crystal  space group  case  theory  remark  result
Al$_{2}$CuZr  #123  aluminum-site gallium ($\mathrm{Ga_{Al}}$), 1/16 substitution  DFT (PBEsol)  -  DOS within ~0.4 eV of E$_{F}$ 0.405 states/eV per atom
BiSnAg  #166  -  DFT (PBEsol)  -  DOS within ~0.4 eV of E$_{F}$ 0.314 states/eV per atom
SnGeS3  P21/c  sheet, 1 layer  r²SCAN+rVV10  -  m$_{h}$* (harmonic average over directions) 1.866 m_e
Al$_{4}$Ni$_{5}$Zr  #123  (110) slab, film thickness 6.1 Å  HISS  -  theoretical energy gap 0.00 eV
rhombohedral perovskite CuLaO$_{3}$  -  copper-site phosphorus ($\mathrm{P_{Cu}}$), 1/8 substitution  r2SCAN meta-GGA  -  DOS within ~0.4 eV of E$_{F}$ 0.254 states/eV per atom
Ga$_{2}$CuAu$_{4}$Sr  #166  (10$\bar{1}$0) slab, film thickness 3.8 Å  DFT (PBEsol)  -  DOS within ~0.2 eV of E$_{F}$ 0.319 states/eV per atom
Nb$_{3}$TiCN$_{3}$  #160  (11$\bar{2}$0) slab, film thickness 7.7 Å  HSE03  -  DOS within ~0.2 eV of E$_{F}$ 0.293 states/eV per atom
In$_{3}$PAsSb  #6  arsenic-site silicon ($\mathrm{Si_{As}}$) (site 1 of 2), 1/4 substitution  DFT-LDA  doubtful: it includes the strain energy of another functional's geometry  substitution energy E$_{sub}$ 1.16 eV
ZnNiRhSc  #216  nickel-site palladium ($\mathrm{Pd_{Ni}}$), 1/8 substitution  r2SCAN meta-GGA  -  length of lattice vector a 6.108 Å; ⟨d⟩ from the doped site to its 8 NNs 2.686 Å; relative variation of the volume per atom 0.952 %
Ni$_{2}$MoTi$_{3}$  #123  neutral titanium vacancy ($\mathrm{V_{Ti}}$) (next to 8 Ni and 6 Ti), 24-atom supercell, elemental reference states  DFT (PBEsol)  -  ΔE$_{f}$ 2.51 eV
CuFeO$_{3}$  #148  neutral iron self-interstitial ($\mathrm{Fe_{i}}$), periodic cell with 40 atoms  r²SCAN-L  not the ground state  total magnetization of the cell 22 μ_B; largest on-site spin moment 1.630 μ_B
NiPd$_{6}$Co$_{2}$  #69  (100) slab, film thickness 5.7 Å  HSE06 hybrid DFT  -  E$_{vac}$ − E$_{F}$ 4.66 eV